Computed values

beta-Ga<sub>2</sub>O<sub>3</sub> (C2/m), Cl substitutional on O, charge +1, at a 3-fold site of O, Cs symmetry, atom: the defect's Cl, with 3 Ga and 2 O as neighbours by r2SCAN → on-site force constant (stiffest axis, with all other atoms held) 15.2 eV/Å², on-site force constant (middle axis, with all other atoms held) 8.69 eV/Å², on-site force constant (softest axis, with all other atoms held) 7.23 eV/Å²
interstitial O near the Si(001)/HfSiO<sub>4</sub> interface, 7.1 Å into the amorphous HfSiO4 from interface 2, the lower (001) face of Si against HfSiO4, bonded to 1 Hf + 1 O at charge 0, bonded to 1 Hf + 1 Si at charge -2, Fermi level at the VBM of Si, against O2 molecules by r2SCAN (remark: one site in one model; not checked against measurements) → formation energy (charge 0) 1.36 eV, formation energy (charge -2) -2.24 eV